Computed values

| Compound | Space group | Functional | Volume per atom [Å³/atom] |
|---|---|---|---|
| cubic Al1 La2 Mg3 | P4₃32 | r²SCAN | 26.5 |
| tetragonal Li1 S4 Tl1 Zn2 | I4̄ | r2SCAN+rVV10 | 21.1 |
| rhombohedral Ag3 Bi2 Na3 | R3̄m | r2SCAN+rVV10 | 26.0 |
| tetragonal Ba3 Mo4 P6 Rh2 | I4/mmm | GGA-PBE | 20.7 |
| monoclinic Cl2 Ga2 O4 Sn1 | C2/m | r2SCAN+rVV10 | 15.7 |
| hexagonal La2 Si4 Th1 | P6/mmm | r2SCAN+rVV10 | 24.6 |
| tetragonal Cd1 Dy5 Pd2 | I4/mcm | r²SCAN | 25.4 |
| rhombohedral Lu1 Na1 O2 | R3̄m | r²SCAN | 13.1 |